Compound  Symmetry  Functional  Remark  Energy of mixing from GaN and GaAs in the P63mc structure [meV/atom]
As₂Ga₃N  No. 36  DFT-r2SCAN  doubtful: it includes the strain energy of another functional's geometry  125.0